First-principles data

Task: estimate the B3LYP-D4/C-PCM with 12 explicit outer waters result for aqueous [As(H3SiO4)(OH)2] (trigonal pyramidal, singlet, ligand bound by 1 O, protonated at O ×3; ligand, in any protonation state: silicate).
Answer: average As–O(ligand) bond length 1.805 Å, As–O(H) bond length (avg.) 1.809 Å, number of hydrogen bonds accepted from the solute by outer-shell water molecules 5 and count of accepted hydrogen bonds from outer-sphere water 4